DFT results

| compound | space group | system | theory | remark | result |
|---|---|---|---|---|---|
| HfO2 (polar orthorhombic Pca2₁) doped with Mg on 3.12% of the cation sublattice and charge-balanced by vacancies on 1.56% of O sites | - | stress-free, one quasi-random Hf31MgO63 cell, uniform polarization reversal with the polar and spacer layers swapping roles | r2SCAN+rVV10 | another path to the same state is lower | volume per cation site (at the transition state) 35.16 Å³; computed band gap (at the transition state) 4.30 eV |
| dissociation of an isolated O2CH molecule into HCO and O⁻ upon capture of a free electron | - | parent molecule: the neutral radical of the formato ligand | B2GP-PLYP-D3(BJ)//ωB97X-D3(BJ) | not checked against measurements | thermochemical threshold energy at 0 K 2.67 eV |
| elementary step SiCl4* → SiCl3* + Cl* on the Si-terminated (210) surface of TiSi (cell with b < c < a) | - | - | harmonic transition-state theory on r2SCAN+rVV10//rev-vdW-DF2 | the same calculation in rev-vdW-DF2 missed its lab check on barriers | log10 of the forward rate constant in s⁻¹ (200 °C) 8.0; log10 of the forward rate constant in s⁻¹ (300 °C) 8.8; log10 of the forward rate constant in s⁻¹ (400 °C) 9.3; log10 of the backward rate constant in s⁻¹ (300 °C, per site at unit coverages) -5.1; log10 of the reaction probability per collision from the gas (300 °C) -2.3 |
| sphalerite-type AlN with Zn and W occupying 25% and 8.33% of the cation sublattice, respectively | - | stress-free, one quasi-random Al32Zn12W4N48 cell | PBEsol | not checked against measurements | lattice constant a 4.458 Å |
| Zn/Hf co-substituted wurtzite GaN with cation-site fractions of 4.17% Zn and 4.17% Hf | - | stress-free, one quasi-random Ga44Zn2Hf2N48 cell, uniform polarization reversal through the layered hexagonal structure | HSE06 on r2SCAN+rVV10 geometries | not checked against measurements | switching barrier 429.3 meV per formula unit |
| Co(CH3C(O)CHC(CH2)O)(ads) on CoAl(110) (Al/Co-terminated) | - | - | optB88-vdW//rev-vdW-DF2 | the same calculation in rev-vdW-DF2 missed its lab check | formation energy (against Co(s), CH4(g), H2O(g) and H2(g)) 4.66 eV |
| Mo(110) (bare) versus the hydroxylated monoclinic ZrO2(-111) surface (4.5 bridging OH groups per nm²) | - | initial uptake of MoO2Cl2 after the inhibitor butanal (100 Pa; a full layer wherever it stays), precursor at 10 Pa | transition-state theory on rev-vdW-DF2//r2SCAN+rVV10 (no better than guessing on published processes) | this method missed its lab check on sticking probabilities; first steps on ideal surfaces, not a film's selectivity; the limits are for a further step that takes 1 s or no time; this approach missed its lab check on selectivity; uptake on Mo(110) is rough; uptake on ZrO2 is rough | lower limit of log10 of the uptake rate on Mo(110) over that on ZrO2 (550 °C) -11.9; upper limit of log10 of the uptake rate on Mo(110) over that on ZrO2 (550 °C) -10.3 |
| the reaction AlCl2F* → AlClF* + Cl* on Al/Ir-terminated IrAl(110) | - | - | rev-vdW-DF2 | this method missed its lab check | activation barrier from the adsorbed reactant 0.35 eV; energy of the transition state relative to the gas-phase reactant -1.86 eV |
| reaction Ru(C6H6)(chd)* → Ru(chd)* + C6H6* on Ru(0001) precovered with 7.5 O per nm² | - | 1.59 nm² cell, chd: 1,3-cyclohexadiene | RPBE//rev-vdW-DF2 | DFT didn't follow the whole path; the saddle is mainly another motion than the bond's breaking; the reactant is unbound in this method, so this means little | activation barrier from the adsorbed reactant 1.23 eV |
| gas-phase dissociative electron attachment e⁻ + MgH(tBu) → MgH + tBu⁻ | - | - | PBE0-D3(BJ)//ωB97X-D3(BJ) | not checked against measurements | thermochemical threshold energy at 0 K 2.06 eV |
| Σ31 (7-32)[11-2] symmetric tilt grain boundary in bcc Nb | - | - | RPBE | the same calculation in r2SCAN missed its lab check | grain boundary energy 1.011 J/m² |
| the reaction CH3CNHCH2* → CH3CNHCH* + H* on Rh(111) | - | - | harmonic transition-state theory on r2SCAN+rVV10//rev-vdW-DF2 | the same calculation in rev-vdW-DF2 missed its lab check on barriers; the slab's lower magnetic state isn't used | log10 of the forward rate constant in s⁻¹ (200 °C) 10.2; log10 of the forward rate constant in s⁻¹ (300 °C) 10.8; log10 of the forward rate constant in s⁻¹ (400 °C) 11.3; log10 of the backward rate constant in s⁻¹ (300 °C, per site at unit coverages) 6.7 |
| a-InGaZnO (In:Ga:Zn = 1:3:2) | - | O atom (bonded to 2 In and 1 Zn; 2.74 Å from the defect) at an O vacancy holding two H (charge 0; as two H on metals; the missing O was bonded to 2 Ga and 1 Zn; nearest metals Ga at 1.7 Å, Zn at 2.0 Å, Ga at 2.0 Å, Ga at 3.1 Å and In at 3.4 Å) | HSE06 on r2SCAN geometries | such values missed their lab check; a learned potential made the glass | quadrupole coupling C_Q of ¹⁷O -2.03 MHz |
| atomic N adsorbed on bare θ-TaN(0001), ending in Ta | - | coverage 1.12 per nm² | r2SCAN+rVV10 | this method missed its lab check; the surface is metastable, as it has a lower form | adsorption energy (negative if bound) -7.79 eV; adsorption energy (against half a free N2 molecule) -3.00 eV |
| clean TiN(100) surface | - | recoil ejection of N from the surface, kick 25° from the outward normal at a random open azimuth to the N atom, which has 5 N-Ti bonds to the surface and is outermost, 0.71 nm² cell at 0 K, one trajectory after a recoil of 11.89 eV | r2SCAN molecular dynamics | - | gain in potential energy (at 53.1 fs) 8.66 eV; gain in potential energy (at 69.18 fs) 9.04 eV |
| Al3V (vanadium trialuminide) | I4/mmm | substitutional V on the Al sublattice paired with a single Al vacancy, D022 structure | r2SCAN + transition-state theory with r2SCAN vibrations | this method missed its lab check on diffusion in compounds; uses lower magnetic states in which it wasn't relaxed | log10 of the defect's own diffusion coefficient in cm²/s at 300 °C (in the basal plane) -12.5 |
| symmetric Σ9 [1-10] tilt grain boundary with (114) boundary plane in fcc Ag | - | - | PBEsol | not checked against measurements; a lower structure may exist; may depend on the cell's size | work of separation 2.02 J/m² |
| clean (111) surface of copper | - | C atom (in CO; bonded to O, and to 3 Cu of the surface) of reacted tricarbonyl(1,3-cyclohexadiene)ruthenium (split into C8H8O2Ru (on Cu) and CO (on Cu)), coverage 1.14 per nm² | PBEsol ΔSCF on r2SCAN+rVV10 geometries | its lab check passed, but had no case like this; other products may be lower | core-level C 1s binding energy (from the Fermi level, calibrated to one measured line) 285.77 eV |
| amorphous TiO2 surface bearing 4.1 OH groups per nm² | - | H2 adsorbed on a full inhibitor layer of acetylacetone (enol) (bound by Hacac + OH* → C5H7O2* + H2O; 2.0 per nm²), 1.46 nm² cell, gas at 10 Pa | transition-state theory on r2SCAN+rVV10 | this method missed its lab check on layers' densities and losses; one patch of a glass that a learned potential made | log10 of the equilibrium fractional coverage by the intact molecule, ignoring reactions (250 °C) -7.8 |
| HCl-adsorbed GaN(10-10) (surface density 1.0 HCl nm⁻², no preadsorbed species) | - | 0.99 nm² cell | r2SCAN+rVV10 | from a provisional projection | mean Cl-Ga ICOHP (added Cl bonded to 1 Ga) -6.99 eV; mean Cl-Ga bond order ICOBI (added Cl bonded to 1 Ga) 0.87 |
| vitreous SiO2 | - | one Kr atom | rev-vdW-DF2 on r2SCAN+rVV10 geometries | not checked against measurements; a learned potential made the glass | barrier to permeation (highest point of the easiest path through the glass, relative to the free gas, median over 5 cells) 1.73 eV; barrier to diffusion (highest point of the easiest path through the glass, relative to the lowest site, median over 5 cells) 1.87 eV |
| layer-ordered wurtzite ZnO with Mg on 25% of cation sites, filling one basal plane after the next adjacent one | - | stress-free, Zn36Mg12O48 cell | HSE06 on r2SCAN+rVV10 geometries | this method missed its lab check | computed band gap (counting any defect levels) 2.98 eV |
| SiI3CH2CHCH2* -> SiI2CH2CHCH2* + I* on RhSi(011) with the MnP structure, Si-terminated, in the b < a < c setting | - | - | r2SCAN+rVV10//rev-vdW-DF2 | the same calculation in rev-vdW-DF2 missed its lab check | activation barrier from the adsorbed reactant 0.96 eV; energy of the transition state relative to the gas-phase reactant -0.68 eV |
| gaseous AuMe2(PMe3) | - | name: dimethyl(trimethylphosphine)gold | ωB97M-V//ωB97X-D3(BJ) | - | C 2p share of the extra electron's orbital in the fragmented anion 56 %; Au 6s share of the extra electron's orbital in the fragmented anion 19 %; Au 5d share of the extra electron's orbital in the fragmented anion 16 %; C 2s share of the extra electron's orbital in the fragmented anion 5 %; root-mean-square radius of the extra electron's orbital in the fragmented anion 1.9 Å |
| zinc-blende AlAs | F-43m | vacancy of Al next to a vacancy of As, charge -2, atom: As with 3 Al at 2.40 to 2.42 Å, 2.2 Å from the defect | PBEsol ΔSCF on r2SCAN geometries | such values missed their lab check | core-level As 3d binding-energy shift (relative to the perfect crystal) -1.37 eV |
| CHC(ads) → CH(ads) + C(ads) on Pt(111) | - | - | harmonic transition-state theory on optB88-vdW//rev-vdW-DF2 | the same calculation in rev-vdW-DF2 missed its lab check on barriers | log10 of the forward rate constant in s⁻¹ (200 °C) 4.4; log10 of the forward rate constant in s⁻¹ (300 °C) 5.8; log10 of the forward rate constant in s⁻¹ (400 °C) 6.7; log10 of the backward rate constant in s⁻¹ (300 °C, per site at unit coverages) -1.0 |
| otherwise bare Si(001)-(2×1) | - | reaction Cl* + H* → HCl(g) (recombinative desorption) at facing atoms of two dimer rows (Si-Cl and Si-H), 2.36 nm² cell | transition-state theory on r2SCAN+rVV10 | this method missed its lab check on barriers; a spin crossing wasn't calculated; a state with two lone dangling bonds may have a lower, spin-polarized form; the products lie above the transition state | log10 of the rate constant of crossing the barrier in s⁻¹ (400 °C) -3.4; log10 of the rate constant of crossing the barrier in s⁻¹ (600 °C) 0.5; log10 of the rate constant of crossing the barrier in s⁻¹ (800 °C) 3.0; log10 of the rate constant of crossing the barrier in s⁻¹ (1000 °C) 4.7 |
| isolated neutral Cl–Bi diatomic system | - | lowest electronic state found, relative to the separate atoms | scalar-relativistic PBE0 | not checked against measurements | interaction energy (0.3 Å apart) 8227.9 eV; interaction energy (0.35 Å apart) 5563.7 eV; interaction energy (0.4 Å apart) 3873.5 eV; interaction energy (0.45 Å apart) 2763.5 eV; interaction energy (0.5 Å apart) 2023.2 eV; interaction energy (0.6 Å apart) 1161.8 eV |
| reaction Al(C2H5)2(acac)* → Al(C2H5)(acac)* + C2H5* on Al/Ni-terminated NiAl(110) | - | acac: acetylacetonate | r2SCAN+rVV10//rev-vdW-DF2 | this method puts whole depositions too far uphill | reaction energy (each species adsorbed separately) 0.07 eV |
| AlMe3 adsorbed on GaAs(110), with one OH on each top Ga and one H on each top As | - | coverage 0.74 per nm², reacted: split into AlC2H7O (with OH from the surface, unbound) and CH3 (on Ga), 1 Al-C bond opened | ωB97M-V//r2SCAN+rVV10 | not checked against measurements; counts from the monomer, though the vapour can be largely dimers; the surface is metastable, as it has a lower form; other products may be lower | reactive adsorption energy from the gas (negative if exothermic) -2.07 eV |
| isolated neutral B–Cu diatomic system | - | lowest electronic state found, spin-unrestricted | scalar-relativistic r2SCAN | - | net number of unpaired spins (0.8 Å apart) 2; net number of unpaired spins (0.9 Å apart) 2; net number of unpaired spins (1 Å apart) 2; net number of unpaired spins (1.1 Å apart) 2; net number of unpaired spins (1.2 Å apart) 2; net number of unpaired spins (1.3 Å apart) 2 |
| removal of one chlorine atom from an isolated GaCl2I molecule to leave GaClI | - | - | CCSD(T)//ωB97X-D3(BJ) | not checked against measurements | bond dissociation energy at 0 K 4.07 eV |